formula; case; method; remark; stable charge across the gap of Ge [e]
Ge dangling bond backed by Ge_2O, with added NH2, in the interface region of Al2O3 on a Ge(001) substrate; 0.8 Å into the germanium from its upper (001) interface with Al2O3 (interface 1); r2SCAN; "one site in one model; shallow levels aren't counted; a lower structure may be missing; the passivant also bonds to other atoms"; 0.00